Calculations on the (100) facet of YZrAs [P4/nmm] (film thickness 6.1 Å) with vdW-DF-cx yield an electron work function of 3.66 eV. Calculations on the (010) surface of Ni3Sn2Sb2 [Cm] (10.1 Å film) with GAM yield an electron work function of 4.33 eV. With PBEsol, we obtain for the (100) facet of gallium antimonide [I4̄m2] (film thickness 10.9 Å) an electron work function of 4.42 eV. As measured, GaSb (F-43m) has a work function of 4 eV (single crystal, (100) face, p-type). With optPBE-vdW, we obtain for the (100) facet of Ba₂Cu₄Zn₅ [C2/m] (film thickness 5.1 Å) an electron work function of 2.53 eV. Calculations on the (100) surface of HfPdCuSi2 [I-4m2] (5.6 Å film) with v2-sregTM yield an electron work function of 4.70 eV. With r2SCAN, we obtain for the (100) facet of ScZrTi₂P₂ [I4mm] (film thickness 7.3 Å) an electron work function of 3.62 eV. Calculations on the (010) facet of Mg₂ZrIr₃ [Cmmm] (film thickness 13.4 Å) with PBEsol yield an electron work function of 4.50 eV. With r2SCAN, we obtain for the (110) facet of W₅Mo [C2/m] (film thickness 9.0 Å) an electron work function of 4.07 eV. Calculations on the (010) facet of AuNi₃Sn₃ [Cm] (film thickness 4.0 Å) with HSE06 yield an electron work function of 4.61 eV. Calculations on the (11-20) surface of SrAuAg2 [R3m] (9.3 Å film) with HSE12s yield an electron work function of 3.55 eV. Calculations on the (100) facet of TiIrCoGe [I4̄m2] (film thickness 3.8 Å) with r2SCAN yield an electron work function of 3.60 eV. Calculations on the (112̄0) facet of ScZrSnC [P6₃mc] (film thickness 5.0 Å) with HSE06 yield an electron work function of 3.16 eV.